Computed values

With B2GP-PLYP-D3(BJ)//ωB97X-D3(BJ), we obtain for gaseous Rh(hfac)(cod) (name: (1,5-cyclooctadiene)(hexafluoroacetylacetonato)rhodium) (remark: not checked against measurements) an IP_vert of 8.01 eV, an AIE of 7.85 eV, an EA (vertical) of 0.90 eV, an AEA of 1.40 eV and an anion vertical electron detachment energy (VEDE) of 1.66 eV. With LAK on r²SCAN geometries, we obtain for an O atom (bonded to 2 In, 1 Ga and 1 Zn; 2.93 Å from the defect) at an O vacancy holding one H (charge -1; as H on metal; the missing O was bonded to 1 In, 1 Ga and 2 Zn; nearest metals Zn at 2.1 Å, In at 2.3 Å, Zn at 2.3 Å, Ga at 2.5 Å and Ga at 3.4 Å) in a-In–Ga–Zn–O with cation ratio In:Ga:Zn = 1:1:2 (remark: such values missed their lab check; a learned potential made the glass; metals trap two of the electrons, and in HSE06 such forms are almost never as stable as charge +1; includes a lasting rearrangement of the glass) a ¹⁷O QCC (C_Q) of -3.67 MHz. With r²SCAN ΔSCF on r²SCAN+rVV10 geometries, we obtain for a surface Ni atom (bonded to H and 5 Si, and to Si of the adsorbate; 0.2 Å above the adsorbate-free surface's top heavy atom) beside intact adsorbed SiH2(NMe2)2 on clean (010) face of orthorhombic NiSi (Pnma, shortest axis b) (areal coverage of 0.89 per square nanometer) (remark: its lab check passed, but had no case like this; the thin slab distorts; the surface is metastable, as it has a lower form) a Ni 2p3/2 chemical shift referenced to the substrate's own Ni 2p3/2 line of -0.52 eV, an initial-state Ni 2p3/2 chemical shift referenced to the substrate signal of -0.31 eV and a Ni 2p3/2 final-state shift vs. the substrate line of -0.21 eV. With r²SCAN, we obtain for the H-O pair (H_{i}–O_{i}) in zinc-blende Si0.5Ge0.5 (an ordered alloy, charge -1, Cs symmetry, local vibrational mode: the 4th highest of 8, a bend or wag of H across its bond to Si) a harmonic frequency ω of 787 cm-1, a harmonic frequency with the defect's H replaced by D of 570 cm-1 and a harmonic vibrational frequency with silicon-30 substituted for silicon-28 at a site 1.60 Å from the defect's hydrogen atom of 786 cm-1. With rev-vdW-DF2, we obtain for H adlayer on the W(110) surface (slab area 1.14 × 10⁻¹⁴ cm² per cell) an average formation energy per adsorbed species at 16.7 per square nanometre, relative to H2 in the gas phase of -0.66 eV, an average formation energy per adsorbed species at 22.0 per square nanometre, relative to H2 in the gas phase of -0.50 eV and an average formation energy per adsorbed species at 23.7 per square nanometre, relative to H2 in the gas phase of -0.45 eV. With PBEsol, we obtain for Cl substituting for Si at the coincidence interface of Si-terminated NiSi2(111) with Ti-terminated TiN(111) (one solute atom per 0.88 nm², with TiN strained -2.8% and -2.8% to fit a 7:12 surface-cell match at 10.9° rotation) (remark: the same calculation in r2SCAN missed its lab check; an idealized interface, with no sites tried inside the TiN; the conductor would break within itself first) a ΔW_sep per solute atom (Rice-Wang), solute on the TiN fracture surface, negative for embrittlement of -3.77 eV. With rev-vdW-DF2//r²SCAN+rVV10, we obtain for BuNH2 adsorbed on hydroxylated α-Al2O3(0001), with 15.3 bridging OH per nm² (coverage 0.73 × 10¹⁴ cm⁻², molecular state) (remark: not checked against measurements) a ΔE_ads (negative means binding) of -0.70 eV. Calculations on the mean line of the regular Ga atoms inside the GaAs in a stack of Al2O3 on the As-terminated GaAs(001) surface with HSE06 ΔSCF (remark: one small model of the interface) yield a Ga 2p binding energy measured from the GaAs valence-band maximum minus that of gaseous GaCl3 measured from the vacuum level of -9.68 eV. With transition-state theory on rev-vdW-DF2//r²SCAN+rVV10, we obtain for the reaction [C2H3O2]* + HfCp2Me2 → Me* + [C2H3O2]Hf(C5H5)2Me (HfCp2Me2 = bis(cyclopentadienyl)dimethylhafnium) at a full inhibitor layer of acetic acid (bound by AcOH + OH* → C2H3O2* + H2O; 3.4 per nm²) on amorphous SiO2 with 4.1 OH per 100 Å² of surface (A = 1.45 nm², P = 10 Pa) (remark: not checked against measurements; a higher saddle may lie on the way; an unconfirmed saddle; one patch of a glass that a learned potential made; the slab has a lower form; with estimated vibrations) an Arrhenius activation energy of the surface reaction starting from the adsorbed state at 250 °C of 1.04 eV, a log10 of the surface reaction rate constant relative to the adsorbed state, k in s⁻¹, T = 250 °C of 1.9, a common logarithm of the rate coefficient for the reverse process (per second) at 250 °C of -6.5 and a log10 of the reactive sticking coefficient at 250 °C of -10.3. Calculations on SiF2I2 adspecies on the Si termination of CoSi2(111) with rev-vdW-DF2 (remark: this method missed its lab check) yield a binding energy to the surface (negative if bound) of -0.47 eV and a formation energy referenced to gas-phase HF, SiH4, HI and H2 of -4.23 eV. With r²SCAN+rVV10 on rescaled r²SCAN geometries, we obtain for O bound to the Ta vacancy in hexagonal TaN (P-62m) (lowest-energy Ta site, O coordinated by 3 Ta and 6 N, vacancy formation energy included, O from H2O with H2 released, Ta referenced to the pure element) (remark: not checked against measurements) a solution energy without ZPE correction of 3.14 eV and a ΔE_sol (with r2SCAN ZPE correction) of 2.95 eV. With HSE06 on r²SCAN geometries, we obtain for a Ga atom (bonded to 5 O; 3.66 Å from the defect) at interstitial H (charge +1; as a hydroxyl; nearest metals Zn at 2.4 Å, Ga at 2.6 Å, Ga at 2.6 Å, Zn at 2.8 Å and Zn at 2.8 Å) in amorphous Ga-Zn oxide (Ga:Zn = 5:1) (remark: such values missed their lab check; a learned potential made the glass; the sign means little, as η is near 1) a gallium-71 quadrupolar coupling C_Q of -8.1 MHz.